With rev-vdW-DF2, we obtain for Ag in place of one Sc atom 4.8 Å below the Sc-terminated ScSi(010) surface (axes c < a < b) a signed vertical distance of Ag above the clean slab's top atoms of -4.58 angstrom, an Ag displacement from the ideal lattice site of 0.25 angstrom, an Ag–Si NN distance of 2.58 angstrom, a Bader net atomic charge Q(Ag) of -0.27 e and a greatest distance moved by a host atom of 0.08 angstrom.